Calculated properties

## Ag$_4$CaCdN$_2$I$_2$ (I4/mmm)
DFT (PBE) results
remark: doubtful
mean separation ⟨d⟩ between cadmium and its 2 closest neighbors: 2.223 Å

## Cd$_2$P$_3$ (C2/m)
DFT (PBEsol) results
mean separation ⟨d⟩ between cadmium and its 2 closest neighbors: 2.628 Å